Calculated properties

| Formula | Symmetry | Case | Method | Remark | Result |
|---|---|---|---|---|---|
| TiCr2 | Fd-3m | Be substituting for Cr, 1 in 16 | PBEsol | - | density of states within about 0.4 eV of the Fermi level 0.835 states/eV per atom |
| ScAgCuIn | F-43m, No. 216 | Co-on-Cu substitution, 1 in 8 | BEEF-vdW | - | density of states within about 0.4 eV of the Fermi level 0.436 states/eV per atom; spin polarisation near the Fermi level -3.48 %; largest spin moment on one atom 1.110 μB |
| Cd3Sn2PbAs3Sb3 | Cm, No. 8 | - | sX-LDA | - | density of states within about 0.4 eV of the Fermi level 0.099 states/eV per atom |
| C15 PuRu2 | - | Pd-on-Ru substitution, 1 in 16 | PBEsol | - | density of states within about 0.4 eV of the Fermi level 2.242 states/eV per atom; spin polarisation near the Fermi level 61.86 %; net spin moment of the cell 32.81 μB; largest spin moment on one atom 4.601 μB |
| PdIn | Pm-3m | W substituting for In, 1 in 16 | r²SCAN | - | density of states within about 0.4 eV of the Fermi level 0.456 states/eV per atom |
| NiAs-type aluminum phosphide | - | - | v2-sregTM | - | density of states within about 0.4 eV of the Fermi level 0.163 states/eV per atom |
| Ta6AlGe | Pm-3 | - | r2SCAN+SOC | - | density of states within about 0.4 eV of the Fermi level 1.012 states/eV per atom |
| Ta3RuSe8 | Cm, No. 8 | neutral Ta self-interstitial, 24-atom cell | r²SCAN | - | density of states within about 0.4 eV of the Fermi level 0.382 states/eV per atom |
| HfZrN2 | P-6m2, No. 187 | Ti-on-Hf substitution, 1 in 9 | PBEsol | - | density of states within about 0.4 eV of the Fermi level 0.264 states/eV per atom |
| WRh3 | P63/mmc, No. 194 | - | WC | - | density of states within about 0.4 eV of the Fermi level 0.717 states/eV per atom |
| SnSi4CGe4 | I-4m2, No. 119 | P-on-C substitution, 1 in 5 | r2SCAN+SOC | - | density of states within about 0.4 eV of the Fermi level 0.142 states/eV per atom |
| Y2CrMoCSi2 | Cm, No. 8 | W-on-Cr substitution, 1 in 4 | HSE06 | - | density of states within about 0.4 eV of the Fermi level 0.234 states/eV per atom |
| Cr3Si | Pm-3n | Pd substituting for Cr, 1 in 24 | r2SCAN+rVV10 | - | density of states within about 0.4 eV of the Fermi level 0.722 states/eV per atom |
| PuGa6 | P4/nbm, No. 125 | Ti-on-Pu substitution, 1 in 4 | r²SCAN | not the ground state | density of states within about 0.4 eV of the Fermi level 0.469 states/eV per atom; spin polarisation near the Fermi level 51.94 %; net spin moment of the cell 16.58 μB; largest spin moment on one atom 5.042 μB |
| Pt6AgIn | P4/mmm, No. 123 | neutral In vacancy, 32-atom cell | r2SCAN+SOC | - | density of states within about 0.4 eV of the Fermi level 0.819 states/eV per atom |
| Ti2Ni | Fd-3m, No. 227 | Sn-on-Ni substitution, 1 in 8 | MS1 | - | density of states within about 0.4 eV of the Fermi level 1.155 states/eV per atom |